Simulation summary

Q: What does PBEsol give for monoclinic Ca2Ir2RuAu (C2/m) (remark: doubtful: the cell and its end members may not have kept one structure)?
A: The mixing energy relative to CaIrAu and CaIrRu in the Imma structure is -5.110 meV per atom.